The reaction OH* + Hthd → thd* + H2O (Hthd = 2,2,6,6-tetramethyl-3,5-heptanedione (enol)) on methylated amorphous SiO2 with 2.8 Si-CH3/nm² and 1.4 OH/nm² (model of SiOCH) (1.45 nm² periodic slab model) was studied in rev-vdW-DF2//r2SCAN+rVV10 (remark: r2SCAN+rVV10 missed its lab check on barriers; a higher saddle may lie on the way; one patch of a glass that a learned potential made; the slab may have a lower form), where its reaction barrier from the adsorbed state equals 1.93 eV and its apparent activation energy relative to the separated reactants equals 0.93 eV.